{"compound": "a free-standing (011) film of 8 cation layers cut from polar orthorhombic (Pca21) ZrO2", "system": "polar axis c, with 1 H2O taken up on each face per 38 Å² cell", "method": "r2SCAN+rVV10", "remark": "not checked against measurements", "E_rel of the parent crystal (reference: bulk monoclinic P21/c) [meV per cation]": 34.8}
{"compound": "t-HfO₂ (112) slab in vacuum (P42/nmc, 8 cation layers)", "system": "orientation given for a 3.6 × 3.6 × 5.2 Å bulk cell, 1×2 slab cell, adsorbate-free", "method": "r2SCAN+rVV10", "remark": "not checked against measurements", "E_rel of the parent crystal (reference: bulk monoclinic P21/c) [meV per cation]": 127.8}
{"compound": "a free-standing (001) film of 6 cation layers cut from polar orthorhombic (Pca21) Hf0.5Zr0.5O2", "system": "polar axis c, Hf and Zr in alternate planes, with 2 × (F⁻ added on the positive face and O replaced by F on the negative face) per 26 Å² cell, faces named by its polarization as cut", "method": "one-shot HSE06 on r2SCAN+rVV10 orbitals and geometries", "remark": "not checked against measurements", "E_rel of the parent crystal (reference: bulk monoclinic P21/c) [meV per cation]": 66.7}